DFT results

harmonic transition-state theory on rev-vdW-DF2 run on H–I bond cleavage in adsorbed HI, leaving H* and I*, on Ni2Al3(10-11) with Al termination (remark: this method missed its lab check on barriers; the saddle is mainly another motion than the bond's breaking) finished: lg(k_fwd/s⁻¹) at 200 °C = 12.3, lg(k_fwd/s⁻¹) at 300 °C = 12.3, lg(k_fwd/s⁻¹) at 400 °C = 12.4, lg(k_rev/s⁻¹) at 300 °C, site-normalised, unit coverages = -6.4, log10 of the reaction probability per gas-surface collision at 300 °C = 0.0
harmonic transition-state theory on r2SCAN+rVV10//rev-vdW-DF2 run on (CH3)2NNH2* fragmentation step giving N(CH3)2* + NH2* on an Pt(111) slab (remark: the same calculation in rev-vdW-DF2 missed its lab check on barriers; no saddle was found on the path) finished: lg(k_fwd/s⁻¹) at 200 °C = 8.9, lg(k_fwd/s⁻¹) at 300 °C = 10.0, lg(k_fwd/s⁻¹) at 400 °C = 10.7, lg(k_rev/s⁻¹) at 300 °C, site-normalised, unit coverages = 5.4, log10 of the reaction probability per gas-surface collision at 300 °C = 0.0